According to DFT-HSE06, a Si-on-N substitution (site 6 of 8) in ordered Sc0.5Ga0.125Al0.375N in Cm (site fraction 1/24) (remark: doubtful: the cells may differ in a second way, such as a distortion that only some of them made, so their differences needn't come from the stated change) has a mean distance between the dopant and its 4 nearest neighbours of 2.284 angstrom.
At the DFT-r2SCAN level, Zr substituting for Cu in CuInTe2 in I-42d (1 in 8) shows a mean distance between the dopant and its 4 nearest neighbours of 2.814 angstrom and a change in cell volume per atom of 3.652 %.
At the DFT-r2SCAN level, a Pt-on-Cu substitution in Cu2HgSnS4 in I-42m (site fraction 1/10) (remark: doubtful: the cells may differ in a second way, such as a distortion that only some of them made, so their differences needn't come from the stated change) shows a mean distance between the dopant and its 4 nearest neighbours of 2.534 angstrom.
According to r2SCAN+D3(BJ), Sn substituting for I in IOF3 in P212121 (25% Sn) has a mean distance between the dopant and its 4 nearest neighbours of 1.965 angstrom.
According to DFT-r2SCAN, a Sn-on-In substitution (site 2 of 3) in In3Ga3AlSb7 in Cm (site fraction 1/9) (remark: doubtful: the k-mesh, or the interpolation on it, may be too coarse) has a mean distance between the dopant and its 4 nearest neighbours of 2.856 angstrom and a change in cell volume per atom of 0.979 %.
According to DFT-r2SCAN, a Nb-on-S substitution (site 1 of 2) in Bi2S3O12 in C2/c (site fraction 1/6) has a mean distance between the dopant and its 4 nearest neighbours of 1.838 angstrom and a change in cell volume per atom of 14.64 %.
At the DFT-HSE06 level, a Se-on-O substitution in KNaZnO2 in C2/c (25% Se substitution) shows a mean distance between the dopant and its 4 nearest neighbours of 2.875 angstrom and a change in cell volume per atom of 28.88 %.
According to DFT-r2SCAN, Se substituting for Ag in chalcopyrite AgInS2 in I-42d (1 in 8) (remark: doubtful: a label or description may not fit the structure that was computed) has a mean distance between the dopant and its 4 nearest neighbours of 2.896 angstrom.
According to DFT-HSE06, a Ge-on-O substitution (next to 3 Al and 1 Ti) in tialite (aluminum titanate) (site fraction 1/30) has a mean distance between the dopant and its 4 nearest neighbours of 2.416 angstrom and a change in cell volume per atom of 8.184 %.
At the DFT-r2SCAN level, a F-on-C substitution (site 1 of 3) in moissanite-6H (silicon carbide) (site fraction 1/24) (remark: doubtful: the cell, or its vacuum, may be too small for this result) shows a mean distance between the dopant and its 4 nearest neighbours of 2.310 angstrom.
According to DFT-HSE06, a Zr-on-Hg substitution in Cu2HgSiS4 in Pmn21 (site fraction 1/4) has a mean distance between the dopant and its 4 nearest neighbours of 2.507 angstrom and a change in cell volume per atom of 0.819 %.
According to DFT-r2SCAN, Nb substituting for Sn in ZnSnSb2 in I-42d (1 in 8) has a mean distance between the dopant and its 4 nearest neighbours of 2.730 angstrom and a change in cell volume per atom of -0.545 %.
At the DFT-r2SCAN level, an Ag-on-Cu substitution in LuCu6O8 in Fm-3m (16.7% Ag substitution) shows a mean distance between the dopant and its 4 nearest neighbours of 2.125 angstrom and a change in cell volume per atom of 4.113 %.
According to DFT-r2SCAN, Se substituting for Zn (site 1 of 8) in ZnS in P3m1 (1 in 24) (remark: doubtful: a label or description may not fit the structure that was computed) has a mean distance between the dopant and its 4 nearest neighbours of 2.637 angstrom.
According to DFT-r2SCAN, a B-on-Cu substitution in distrontium cuprate in Immm (site fraction 1/5) has a mean distance between the dopant and its 4 nearest neighbours of 1.775 angstrom and a change in cell volume per atom of 1.222 %.
At the DFT-r2SCAN level, a Ti-on-In substitution (next to 3 As and 1 P) in In4Ga3P3As4 in Cm (site fraction 1/12) (remark: doubtful: the k-mesh, or the interpolation on it, may be too coarse) shows a mean distance between the dopant and its 4 nearest neighbours of 2.467 angstrom.
According to DFT-r2SCAN, Se substituting for O (4-fold site) in Bi3InO6 in R-3 (1 in 24) has a mean distance between the dopant and its 4 nearest neighbours of 2.894 angstrom and a change in cell volume per atom of 3.261 %.
At the DFT-r2SCAN level, a Sn-on-In substitution in NaAgIn2Te4 in I-42m (site fraction 1/10) (remark: doubtful: the k-mesh, or the interpolation on it, may be too coarse) shows a mean distance between the dopant and its 4 nearest neighbours of 2.896 angstrom.
At the DFT-r2SCAN level, a Bi-on-Ag substitution (site 1 of 2) in silver thioarsenate in Pmn21 (site fraction 1/12) shows a mean distance between the dopant and its 4 nearest neighbours of 2.773 angstrom and a change in cell volume per atom of 1.094 %.
At the DFT-r2SCAN level, a Ru-on-vanadium substitution in aluminum vanadate in F-43m (site fraction 1/4) shows a mean distance between the dopant and its 4 nearest neighbours of 1.817 angstrom and a change in cell volume per atom of -8.569 %.
According to HSE06+D3, Y substituting for In (site 1 of 2) in ε-InSe in P-6m2 (25% Y) has a mean distance between the dopant and its 4 nearest neighbours of 2.865 angstrom and a change in cell volume per atom of 3.046 %.
At the DFT-PBEsol level, a Re-on-Ta substitution in M-type gadolinium tantalate (25% Re substitution) (remark: doubtful) shows a mean distance between the dopant and its 4 nearest neighbours of 1.892 angstrom.
At the DFT-r2SCAN level, a Cl-on-O substitution in MnRhAsO in P4/nmm (site fraction 1/8) shows a mean distance between the dopant and its 4 nearest neighbours of 2.618 angstrom and a change in cell volume per atom of 4.962 %.
According to DFT-HSE06, Cu substituting for Ag in AgAlO2 in Pna21 (1 in 8) (remark: doubtful: a label or description may not fit the structure that was computed) has a mean distance between the dopant and its 4 nearest neighbours of 2.221 angstrom.
According to DFT-r2SCAN, a Sb-on-Se substitution (next to 3 Cd and 1 Mg) in ordered Mg0.125Cd0.75Zn0.125Se in I-4m2 (site fraction 1/16) has a mean distance between the dopant and its 4 nearest neighbours of 2.759 angstrom and a change in cell volume per atom of 1.396 %.
According to DFT-r2SCAN, a Te-on-Cu substitution in wurtzstannite copper zinc silicon selenide (site fraction 1/8) (remark: doubtful: a label or description may not fit the structure that was computed) has a mean distance between the dopant and its 4 nearest neighbours of 2.726 angstrom.
According to DFT-r2SCAN, a Cd-on-Ag substitution in KAg3ZrSe4 in P-43m (16.7% Cd substitution) has a mean distance between the dopant and its 4 nearest neighbours of 2.786 angstrom and a change in cell volume per atom of 2.299 %.
According to DFT-HSE06, Ir substituting for Si (site 1 of 2) in keatite (SiO2) in P43212 (1 in 12) has a mean distance between the dopant and its 4 nearest neighbours of 1.896 angstrom.
According to DFT-PBEsol, a Zn-on-Au substitution (4-fold site) in KAuH3 in I4/mmm (site fraction 1/8) (remark: doubtful: a label or description may not fit the structure that was computed) has a mean distance between the dopant and its 4 nearest neighbours of 1.881 angstrom.
At the DFT-r2SCAN level, P substituting for Ge in GeSi7 in C2/m (1 in 6) shows a mean distance between the dopant and its 4 nearest neighbours of 2.367 angstrom and a change in cell volume per atom of -0.655 %.